Computed values

LDA predicts that the (0 0 1) face of trirutile-type Bi2MgO6 (4.9 Å thick) has an electron affinity (EA) of 6.35 eV.